Simulation summary

| compound | symmetry | case | theory | remark | calculated bandgap energy [eV] |
|---|---|---|---|---|---|
| (311) cubic Pu3Ga surface | - | 8.0 Å slab | PBEsol | not the ground state | 0.00 |
| Rb2LiRhBr6 | P-3m1 | - | HSE06 | - | 3.05 |
| (001) KMnO4 surface | Pnma | 7.4 Å slab | HSE06 | - | 3.62 |
| (11-20) Ba2PtNi surface | R3m | 8.6 Å slab | optPBE-vdW | - | 0.00 |
| AlGa3Te2Se2 | P1 | - | HSE06+D3 | - | 1.40 |
| (100) Rh3CuGa4 surface | I4/mmm | 4.0 Å slab | HSE06 | - | 0.00 |
| SnGeBi4Se8 | Cm | - | LDA | - | 0.22 |
| TiCo2NiSi2 | Pmn21 | - | HSE06 | - | 0.00 |
| RbAu2AsS4 | I222 | (100) surface, 9.3 Å film | HSE06 | - | 2.19 |
| (0001) TaNb2Co9 surface | R-3m | 12.3 Å slab | HSE06 | - | 0.00 |
| Pt8Ag | P-31m | (0001) surface, 20.4 Å film | HSE06 | - | 0.00 |
| ErCuPb | P6_3mc | - | HISS | - | 0.00 |
| (11-20) LaPdP surface | P6_3/mmc | 6.3 Å slab | SG4 | - | 0.00 |
| SrPbCuO3 | C2/c | - | HSE06 | doubtful: the cells may be in different spin or electronic states, so their differences needn't come from the stated change | 0.00 |
| Y2Ge3N4O3 | - | (100) film, about 8 Å thick (on the ordered crystal's own axes) | LDA | - | 0.81 |
| (11-20) Ru5Rh surface | P-6m2 | 4.0 Å slab | HSE06 | - | 0.00 |
| TaWAu | - | film with its surfaces parallel to the (100) planes, ~8 Å thick, outermost Au replaced by Pt | HSE06 | - | 0.00 |
| Cs2Ni3Te4 | Fmmm | (110) surface, 5.7 Å film | TM | - | 0.00 |
| Ca2Au2Al | C2/c | (100) surface, 4.9 Å film | HSE06 | - | 0.00 |
| (0001) Ba3RuN3 surface | P6_3/m | 5.5 Å slab | HISS | - | 0.00 |
| AsSCl | P3m1 | - | HSE06+D3(BJ) | - | 2.00 |
| (11-20) La2ZnPtO6 surface | R-3 | 11.4 Å slab | HISS+SOC | - | 2.96 |
| CrRu3 | Imm2 | - | HSE06 | - | 0.00 |
| (10-11) Ni6ZnGa8 surface | R-3 | 11.1 Å slab | HSE06 | - | 0.00 |
| Ti4TlIn3Sn4 | Cm | - | PBEsol | - | 0.00 |
| (100) HfNi2Si2 surface | P4/nmm | 5.5 Å slab | HSE06 | - | 0.00 |
| (100) TaRh8 surface | I4/mmm | 8.1 Å slab | PBEsol | - | 0.00 |
| Li2AgAsS4 | I-42m | - | DD-RSH-CAM | - | 2.86 |
| Li2TiF6 | P-31m | - | r2SCAN | - | 5.45 |
| SnGeSe2S2 | P1 | - | HSE06+D3(BJ) | - | 2.51 |
| hexagonal K3Bi | P6_3/mmc | - | HSE06 | - | 0.48 |
| GeO | Pmn2_1 | - | HISS | - | 1.97 |